Computed values

| Crystal | Space group | Method | Remark | net magnetization [μ_B/atom] |
|---|---|---|---|---|
| cerium silver telluride (CeAg8Te6) | R-3 | r2SCAN+rVV10 | - | 0.00 |
| intermetallic Zr4IrGa | P4/mcc | DFT (PBEsol) | - | 0.00 |
| Ba2PBr | R-3m | r2SCAN+rVV10 | - | 0.00 |
| spinel ZnFe2O4 | Fd-3m | HSE06 hybrid DFT | - | 1.43 |
| samarium manganese silicide (SmMnSi) | P4/nmm | r2SCAN meta-GGA | 4f moments left out | 0.00 |
| titanium gallium nitride (Ti3GaN) | Cmcm | r2SCAN meta-GGA | - | 0.00 |
| suanite (Mg2B2O5) | - | r2SCAN meta-GGA | - | 0.00 |
| Na3InZrSiO4(PO4)2 | Cc | r2SCAN meta-GGA | - | 0.00 |
| Mn2CuB2 | Cmmm | r2SCAN meta-GGA | - | 0.00 |
| scandium indium sulfide (ScIn3S6) | I4_1/amd | r2SCAN+rVV10 | - | 0.00 |
| gadolinium copper antimonide (Gd3Cu3Sb4) | I-43d | r2SCAN meta-GGA | the magnetic order is undecided | 0.70 |
| MgTiVO4 | Imma | r2SCAN+U | - | 0.43 |
| hafnium chromium boride (HfCr2B2) | I4/mmm | r2SCAN meta-GGA | - | 0.00 |
| intermetallic Sc3Au4Zn2 | I4/mmm | r2SCAN meta-GGA | - | 0.00 |
| NiSn2 | Fm-3m | r2SCAN meta-GGA | - | 0.00 |
| Ag2HgGeSe4 | I-42m | r2SCAN+rVV10 | - | 0.00 |
| calcium indium fluoride (CaIn2F4) | I4/mmm | rev-vdW-DF2 | - | 0.00 |
| barium vanadium oxide (Ba2V3O9) | P2_1 | r2SCAN+U | - | 0.00 |
| ordered CuBTe1.5S0.5 | C2 | HSE06 hybrid DFT | - | 0.00 |
| ordered Ta0.75Nb0.25VO5 | Pm | r2SCAN meta-GGA | - | 0.00 |
| delta-MoN | P63mc | r2SCAN meta-GGA | - | 0.00 |
| chalcopyrite ZnSnP2 | - | r2SCAN meta-GGA | - | 0.00 |
| BiCl3 | R3m | r2SCAN+rVV10 | - | 0.00 |
| intermetallic MoRu3 | P-6m2 | r2SCAN meta-GGA | - | 0.00 |